Crystal	Space group	System	Functional	Remark	Result
monoclinic zirconia	#14	magnesium-on-zirconium substitution complexed with a chlorine-on-oxygen substitution, charge -1, on the O site with 3 Zr at 2.05 to 2.16 Å, atom: Zr with 6 O at 2.05 to 2.26 Å and 1 Cl at 2.54 Å, 2.5 Å from the defect	r²SCAN	-	net Bader charge on Zr in the ground state 2.62 e; Zr Bader charge variation ΔQ with respect to the perfect lattice -0.04 e
zinc-blende silicon carbide	-	silver-on-silicon substitution, 3C polytype, charge 0, spin 3/2, about Td symmetry, nucleus: Si with 4 C at 1.89 Å, 4.36 Å from the atom with the most spin, mean of 6 alike	HSE	the isotropic part lacks core polarization	²⁹Si a_iso 0.50 MHz; ²⁹Si anisotropic hyperfine parameter b (with A∥ = a + 2b) -0.12 MHz
Hf(cyclo[CCHCHCHCH])Cp(NH) adsorbed on Hf/N-terminated HfN(100)	-	-	r2SCAN+rVV10//rev-vdW-DF2	the same calculation in rev-vdW-DF2 missed its lab check	E_f (vs. Hf(s), CH4(g), NH3(g), H2(g)) 7.51 eV
interstitial O near the interface of amorphous HfO2 on amorphous In2O3	-	5.0 Å into the amorphous In2O3 from interface 2, bonded to 2 In + 1 O at charge +2, bonded to 3 In at charge -2	HSE	one site in one model; includes a wider rearrangement of the stack; the defect moves or rebonds away from this site; not converged with the cell's size; this method missed its lab check	effective correlation energy U_eff at charge state -1 -1.06 eV
transition state of the gas-phase ligand exchange Al(CH3CH(CH3)O)(CH3)2 + SiCl(CH3)3 → Al(CH3CH(CH3)O)(CH3)Cl + Si(CH3)4	-	on the S = 0 spin surface	ωB97X-D3(BJ)	-	magnitude of the imaginary wavenumber 235 cm-1; sum of Hirshfeld charges on the atoms of the first reactant -0.09 e
clean Re(0001)	-	ordered monolayer of the phosphonic acid C10H6F17O3P (R-PO(OH)2 → RPO3H* + ½ H2, R = 1H,1H,2H,2H-perfluorodecyl), packing density 2.54 molecules/nm², 1 per supercell	optB88-vdW on rev-vdW-DF2 geometries	this kind of calculation missed its lab check; such changes were mostly too negative; noisy by about 0.05 eV	overlayer-induced change in work function ΔW -0.41 eV
rock salt AlN with Ga on 16.7% of the cation sites and Lu on 16.7% of the cation sites	-	stress-free, one quasi-random Al32Ga8Lu8N48 cell	HSE06 on r2SCAN+rVV10 geometries	not checked against measurements	valence band top measured from that of the wurtzite phase, using anion alignment 0.77 eV; LUMO level relative to the wurtzite phase's LUMO, aligned at the anions 0.31 eV
hexagonal lanthanum oxide	#164	cobalt-on-lanthanum substitution, charge +2, spin 3, about Cs symmetry, nucleus: La with 7 O at 2.32 to 2.69 Å, 5.98 Å from the atom with the most spin	HSE	a lower, rearranged state exists	spin density integrated over the atom's Voronoi cell 0.013 electrons; site-projected net spin of s character (PAW sphere) 0.001 electrons; integrated p spin density inside the atomic PAW sphere 0.011 electrons; d-projected spin magnetization within the atom's PAW sphere -0.002 electrons; Nf↑ − Nf↓ in the atom's PAW sphere 0.003 electrons
HfO2(-111) (monoclinic, hydroxylated, terminal OH 2.3/nm², bridging OH 2.3/nm²)	-	loss peak (mostly the O-H stretch of OH bonded to two Hf) in the infrared difference spectrum (after less before, reacting groups only, field normal to the surface, 20 cm-1 line width) of the step O-H* + O-Hf(OH)3* → (O)2Hf(OH)2* + H2O (earlier: HfCl4 binds at O-H and loses Cl as HCl, then H2O replaces the grafted group's Cl with OH, releasing HCl (three times)), cell area 1.3 nm²	r2SCAN+rVV10	not checked against measurements; the product may have lower forms	IR intensity loss per cell (equivalent single line of the same peak height) 5.5 km/mol
threefold-coordinated Ge atom with one dangling bond and three Ge neighbours, near the interface between GeO2 and Ge(110)	-	0.8 Å into the Ge from interface 2, total charge 0, reaction: Ge• + H2 → Ge-H + H	HSE	one path at one site in one model; not checked against measurements	reaction energy for infinitely separated reactants and products 1.50 eV
otherwise clean 2×2-reconstructed InP(111)A	-	reaction H2(g) + CH3* → H* + CH4(g) (exchange with a surface group; the molecule's H atom bonds to the surface group's C atom, and the rest of the molecule stays on the surface) at a surface In atom, neighbouring P site occupied by H, cell area 1.80 nm²	r2SCAN+rVV10	not checked against measurements	adsorption energy before reaction (negative if bound) -0.06 eV; reaction energy with both reactants and products at infinite separation -0.42 eV; reaction energy from separated reactants to adsorbed products, before desorption -0.60 eV; desorption energy of the volatile product 0.18 eV
Be dopant at the coincident-lattice interphase boundary between Cu(111) and body-centred cubic Ta(110)	-	A = 0.78 nm² per solute, coincidence lattice of 14:10 surface meshes, azimuthal rotation 10.2°, Ta strained by 3.1% and -2.7%	r²SCAN	not checked against measurements; an idealized interface, with no sites tried inside the Ta; the conductor would break within itself first	E_seg^FS, solute from a bulk substitutional site in Cu to the Cu fracture surface (negative = binding) 0.02 eV
the reaction Al(C2H5)2(Cp)* → Al(C2H5)(Cp)* + C2H5* on Al/Co-terminated CoAl(110)	-	-	harmonic transition-state theory on optB88-vdW//rev-vdW-DF2	the same calculation in rev-vdW-DF2 missed its lab check on barriers; an adsorbate's ring lies on the surface, and has nearly left its metal; the program warned about an electronic state	log₁₀ of the forward rate constant kf (s⁻¹) at 200 °C 12.9; log₁₀ of the forward rate constant kf (s⁻¹) at 300 °C 12.9; log₁₀ of the forward rate constant kf (s⁻¹) at 400 °C 12.8; log10 of the site-normalized backward rate constant in s⁻¹ at unit coverages, 300 °C 9.6
(110)-oriented tungsten with 7.1 × 10¹⁴ hydrogen atoms/cm² added to its bare surface	-	recoil ejection of W from the surface, outward kick perpendicular to the surface on the W atom (10 W-W plus 3 W-H surface bonds, 1.07 Å below the top atom), 0.85 nm² supercell at 0 K, one trajectory after 11.34 eV recoil	r2SCAN molecular dynamics	-	magnetic moment from the spin density inside the W's atomic spheres at a simulation time of 166.67 fs 4.38 μB; magnetic moment from the spin density inside the W's atomic spheres at a simulation time of 216.58 fs 4.50 μB; magnetic moment from the spin density inside the W's atomic spheres at a simulation time of 272.83 fs 4.53 μB
aqueous conversion of [Ce(SO3)(H2O)7]⁺ (capped square antiprismatic, doublet, ligand bound by 2 O) to [Ce(SO3)(H2O)8]⁺ (tricapped trigonal prismatic, doublet, ligand bound by 1 O)	-	balanced by liquid water; ligand, in any protonation state: sulfite	r2SCAN-D4/SMD//B3LYP-D4 with no outer waters	not checked against measurements; Ce's f orbital was held fixed, which can move it by several kJ/mol	change in standard Gibbs free energy at 25 °C 10.5 kJ/mol
IGZO (InGaZnO4)	#10	nitrogen-on-oxygen substitution complexed with a nitrogen-on-oxygen substitution, Ga and Zn ordered in rows, charge +2, spin 1, on the O site with 2 Ga and 2 Zn at a mean 1.99 Å and the O site with 3 In and 1 Zn at a mean 2.12 Å, roughly C1 symmetry	PBEsol on HSE06 geometries	the ground state is unsure	spin population summed over all Ga atoms 0.07 electrons; spin population summed over all In atoms 0.06 electrons; spin population summed over all N atoms 1.52 electrons; spin population summed over all O atoms 0.23 electrons; spin population summed over all Zn atoms 0.12 electrons
(101) surface of α-cristobalite SiO2 with 4.9 Q³ silanols/nm²	-	band of the Ru-C stretch of C bonded to O and Ru (one mode per cell) at the reacting site after the step O-Ru(C5H5)(CO)2* + H2O → O-Ru(OH)(CO)2* + CpH (earlier: RuCpEt(CO)2 binds at O-H and loses Et as C2H6), cell area 1.6 nm²	GGA-PBEsol	not checked against measurements; the product may have lower forms	out-of-plane IR intensity per cell 0.7 km/mol
wurtzite aluminum nitride	-	rhenium-on-aluminum substitution, charge +2, spin 1, about C3v symmetry, nucleus: Re with 4 N at 1.91 to 1.97 Å, part of the defect and with the most spin	r2SCAN on HSE06 geometries	-	spin density integrated over the atom's Voronoi cell 1.355 electrons
ligand substitution [La(H3SiO4)(H2O)7]²⁺ + H3SiO4⁻ ⇄ [La(H3SiO4)2(H2O)6]⁺ + H2O in aqueous medium	-	ligand, in any protonation state: silicate	ωB97M-V/C-PCM//B3LYP-D4 with no outer waters	the same calculation in ωB97M-V/SMD missed its lab check	common logarithm of the equilibrium binding constant at 25 °C 14.6
layered hexagonal (held flat) Al0.67Sc0.33N with C on 2.08% of the anion sites and O on 2.08% of the anion sites	-	stress-free, one quasi-random Al32Sc16CN46O cell	r²SCAN	not checked against measurements	lattice constant a 3.430 Å; unit-cell parameter c 4.311 Å
reactant complex of the gas-phase abstraction Ni(Me-amd)2 + H → Ni(CH3NC(CH3)NCH2)(Me-amd) + H2	-	doublet; Me-amd: N,N'-dimethylacetamidinate	PBE0-D3(BJ)//ωB97X-D3(BJ)	not checked against measurements	ΔH_298 with respect to the isolated reactants -106.6 kJ/mol
Mo(110), with half a layer of O in threefold hollows (2×1)	-	C atom (in C12H10Co2O6; bonded to O, C and 2 Co) of reacted dicobalt hexacarbonyl tert-butylacetylene (rearranged), coverage 0.55 per nm²	r2SCAN ΔSCF on r2SCAN+rVV10 geometries	its lab check passed, but had no case like this; other products may be lower	C 1s BE (vs. EF, one-point calibration to experiment) 285.30 eV
(2×2)-O_hcp/Ru(0001) at θ_O = 0.25	-	surface Ru atom (bonded to O and 9 Ru, and to Cl of the adsorbate; 1.1 Å below the adsorbate-free surface's top heavy atom; one of 2 alike) beside intact adsorbed WOCl4, coverage 0.99 × 10¹⁴ cm⁻²	r2SCAN+rVV10	at best metastable, as a reacted form is lower	Ru–O bond length 2.02 Å; minimum Ru–Ru bond length 2.58 Å; Ru-Ru bond length (max) 2.85 Å; length of the Ru-Cl bond to the adsorbed species 2.47 Å
Hf0.75Zr0.25O2 with the monoclinic P21/c structure and 6.25% cationic substitution by Si	-	no applied stress, one SQS realization with cell contents Hf23Zr7Si2O64	r2SCAN+rVV10	not checked against measurements	energy difference from the polar Pca2_1 phase, E − E(Pca2_1) -39.2 meV per formula unit
α-SnO	P4/nmm	Ce on Sn's site	HSE	this charge state isn't settled	dNN(Ce–O) at q = +1 2.30 Å; off-center displacement of Ce (charge state +1) 0.05 Å
CH* → C* + H* on O-precovered Ir(111) (9.7 O atoms/nm²)	-	surface cell area 1.03 nm²	harmonic transition-state theory on RPBE//rev-vdW-DF2	the layer rearranges into a higher form than its reference, and a lower one may exist; the barrier may be too high, as the path starts above the reactants' lowest state; the search may have missed a lower arrangement of the layer	log₁₀ of the forward rate constant kf (s⁻¹) at 200 °C -4.1; log₁₀ of the forward rate constant kf (s⁻¹) at 300 °C -1.0; log₁₀ of the forward rate constant kf (s⁻¹) at 400 °C 1.1; log10 of the site-normalized backward rate constant in s⁻¹ at unit coverages, 300 °C 12.6
Hf substituting for Si near the interface between HfO2 and Si(001)	-	2.7 Å into the Si from interface 2, the lower (001) face of Si against HfO2, at a site bonded to 4 Si	r²SCAN	one site in one model; includes a wider rearrangement of the stack; not converged with the cell's size; its depth differs with its charge	effective correlation energy U_eff at charge state +1 0.19 eV
an extra B atom in amorphous ZrB2	-	relaxed from the largest voids, mean over sites	r²SCAN	a learned potential made the glass	q_Bader(B) at the energy minimum -0.77 e; V_Bader(B) at the energy minimum 10.0 Å³; magnetic moment of B at rest (not at a saddle point) 0 μB; relaxed NN distance around B 1.73 Å
reaction Ru(acac)2(CO)2* → Ru(acac)2(CO)* + CO* on Al-terminated RuAl(100) precovered with 2.5 CH3 per nm²	-	1.61 nm² cell, acac: acetylacetonate	harmonic transition-state theory on optB88-vdW//rev-vdW-DF2	the same calculation in rev-vdW-DF2 missed its lab check on clean surfaces' barriers; may be too fast, as any rise to the separated fragments isn't counted	log₁₀ of the forward rate constant kf (s⁻¹) at 200 °C 4.0; log₁₀ of the forward rate constant kf (s⁻¹) at 300 °C 5.5; log₁₀ of the forward rate constant kf (s⁻¹) at 400 °C 6.6
rutile TiO2 codoped with 1 In_Ti and 1 P_Ti per 16 f.u.	-	most stable of the configurations tested, unstressed, monoclinic Cm, axes as in ideal rutile with a ≤ b	r2SCAN+rVV10	not checked against measurements; the cell is polar, so this may be a frozen ferroelectric's response; undoped rutile TiO2 comes out much too soft; includes local shifts around the defects	point-charge polarization with formal ionic charges 12.7 μC/cm²
Al(C2H5)Br* dissociation to Al(C2H5)* + Br* on the (110) face of Al-terminated D0₂₃ (ZrAl3-type) ZrAl3	-	-	r2SCAN+rVV10//rev-vdW-DF2	this method puts whole depositions too far uphill	ΔEr (each adsorbed species calculated separately) -0.16 eV
cubic Y2O3	Ia-3	N on O's site next to Si on Y's site, charge +3, spin 1/2, on the Y site with 6 O at a mean 2.28 Å, about C1 symmetry, nucleus: O with 4 Y at 2.22 to 2.35 Å, 3.12 Å from the atom with the most spin	r2SCAN on HSE06 geometries	in a test radical the isotropic part was over 25% off the all-electron value	isotropic ¹⁷O hyperfine constant A_iso -2.02 MHz; electron–nuclear dipolar coupling constant T for ¹⁷O (A∥ = A_iso + 2T) -1.57 MHz